At the r²SCAN level, CaMg₂Si₂ in I4/mmm, #139 shows a ρλ along the worst axis of 28.2 ×10⁻¹⁶ Ω m².

According to r²SCAN, Zr₄PtAl in I422, #97 has a ρλ along the worst axis of 31.8 ×10⁻¹⁶ Ω m².

At the r²SCAN level, Co₈Al in I4/mmm, #139 shows a ρλ along the worst axis of 13.7 ×10⁻¹⁶ Ω m² and a degree of transport spin polarisation of 64 %.

At the r²SCAN level, ZrPt₆In in P4/mmm, #123 shows a ρλ along the worst axis of 17.8 ×10⁻¹⁶ Ω m².

At the r²SCAN level, CaLaMg₂ in P4/mmm, #123 shows a ρλ along the worst axis of 23.1 ×10⁻¹⁶ Ω m² and a degree of transport spin polarisation of -10 %.

According to r²SCAN, Ni2AuSn2Sb2 in R-3m has a ρλ along the worst axis of 16.1 ×10⁻¹⁶ Ω m².

At the r2SCAN+rVV10 level, Tl₃Cr₂NpSe₆ in C2/m, #12 shows a ρλ along the worst axis of 235 ×10⁻¹⁶ Ω m² and a degree of transport spin polarisation of 100 %.

At the r²SCAN level, MgHfIn₂ in P4/mmm, #123 shows a ρλ along the worst axis of 17.3 ×10⁻¹⁶ Ω m².